Computed values

According to r2SCAN meta-GGA, a neutral boron vacancy in LaRuCoB2 in I-4m2 (25-site supercell) has a density of states within about 0.4 eV of the Fermi energy of 0.566 states/eV per atom. According to MS-B86bl, titanium at the hafnium position in HfCr2Al5 in C2/m (1 of 4 replaced) has a density of states within about 0.4 eV of the Fermi energy of 0.444 states/eV per atom, a DOS spin polarization near E_F of -15.65 %, a M_tot per cell of 25.49 Bohr magnetons and a highest spin moment of any atom of 3.160 Bohr magnetons.